Calculated properties

| crystal | system | method | remark | result |
|---|---|---|---|---|
| silicon–oxygen bond rupture by OH⁻ together with N(CH3)4⁺ in water for the Si(CH3)(OH)2–OSi(OH)3 cluster representing a low-k organosilicate | associative route in 1 M pre-associated etchant with 3 extra explicit solvent waters | PBE0-D3(BJ)/SMD//B3LYP-D4 | this method missed its lab check | Gibbs energy barrier at 25 °C (largest rise from the reactants or any minimum reached first) 76.9 kJ/mol; log10 of the Eyring rate per bond in s⁻¹ (25 °C, 1 mol/L of preassociated etchant) -0.7 |
| aqueous-phase silicon–nitrogen bond scission by two HF in silicon nitride modeled as the Si(NH2)F2-N(SiH3)2 cluster | associative route in 1 M pre-associated etchant with 3 extra explicit solvent waters, an alternative to the lowest-lying route located | LC-ωPBE-D3(BJ)/SMD//B3LYP-D4 | this method missed its lab check; rough, as a constrained structure stands in for a saddle; ωB97M-V's Si-N barriers are far below those from measured etch rates | Gibbs energy barrier at 25 °C (largest rise from the reactants or any minimum reached first) 43.0 kJ/mol |
| B-O bond-breaking step in the acid hydrolysis of borosilicate glass by aqueous H3O⁺ (cluster model B(OH)2-OSi(OH)3) | 2 extra explicit H2O, [etchant] = 1 M, associative pathway | PBE0-D3(BJ)/SMD//B3LYP-D4 | this method missed its lab check; probably too high, as the hydronium must stay beside the bond | Gibbs energy barrier at 25 °C (largest rise from the reactants or any minimum reached first) 62.5 kJ/mol; log10 of the Eyring rate per bond in s⁻¹ (25 °C, 1 mol/L of etchant) 1.8 |
| Si-Ge bond oxidation in an aqueous medium with HOCl as the oxidizing agent (SiGe represented by a SiH2(GeH3)-GeH3 cluster) | microsolvated by 3 additional H2O, etchant at 1 M, multistep oxidative route, not the lowest identified | LC-ωPBE-D3(BJ)/SMD//B3LYP-D4 | this method missed its lab check; only the oxidant's O transfer was searched, and its Cl transfer may be much faster; ωB97M-V's barriers for Ge and SiGe are far above those from measured etch rates | Gibbs energy barrier at 25 °C (largest rise from the reactants or any minimum reached first) 134.4 kJ/mol |
| wet-chemical scission of the titanium silicate model compound TiF3–OSi(OH)3 at its Ti–O bond by aqueous H2O2 along a pathway that conserves the O–O bond | with 3 extra explicit water molecules and 1 M etchant, route where the new group first attaches to the metal | LC-ωPBE-D3(BJ)/SMD//B3LYP-D4 | this method missed its lab check; the metal has fewer neighbors than in many solids, so may react far more easily than its film; the metal may hold too few waters; ωB97M-V's barriers on metals are below measured ones; forms with a further bridge, which can be much lower, were left out | Gibbs energy barrier at 25 °C (largest rise from the reactants or any minimum reached first) 29.7 kJ/mol; log10 of the Eyring rate per bond in s⁻¹ (25 °C, 1 mol/L of etchant) 7.6 |
| aqueous In(OH)2(H2O)-PH2 + HF reaction (In–P cleavage, InP cluster model) | 1 further explicit water, etchant at 1 mol/L, an alternative to the lowest path found, a path on which the metal first binds the new group | LC-ωPBE-D3(BJ)/SMD//B3LYP-D4 | this method missed its lab check; the metal has fewer neighbors than in many solids, so may react far more easily than its film; the metal may hold too few waters; ωB97M-V's barriers on metals are below measured ones | Gibbs energy barrier at 25 °C (largest rise from the reactants or any minimum reached first) 76.3 kJ/mol |
| aqueous cleavage of the Ge-Ge bond of Ge(OH)-Ge at a corner of a ten-atom cage cut from germanium and capped with H, as on a (111) face (a cluster model of germanium) by HF | with 3 extra explicit water molecules and 1 M etchant, via a direct route with no adduct, other than the lowest route identified | LC-ωPBE-D3(BJ)/SMD//B3LYP-D4 | this method missed its lab check; rough, as a constrained structure stands in for a saddle; ωB97M-V's barriers for Ge and SiGe are far above those from measured etch rates | Gibbs energy barrier at 25 °C (largest rise from the reactants or any minimum reached first) 159.2 kJ/mol |
| the aqueous cleavage of the Si-N bond of Si(NH2)2(OH)-NHSiH3 (a cluster model of silicon nitride) by acid hydrolysis with H3O⁺ | 4 further explicit waters, etchant at 1 mol/L, associative path | ωB97M-V/SMD//B3LYP-D4 | this method missed its lab check; probably overstates the barrier, as another protonated group would leave first; ωB97M-V's Si-N barriers are far below those from measured etch rates | Gibbs energy barrier at 25 °C (largest rise from the reactants or any minimum reached first) 64.3 kJ/mol; log10 of the Eyring rate per bond in s⁻¹ (25 °C, 1 mol/L of etchant) 1.5 |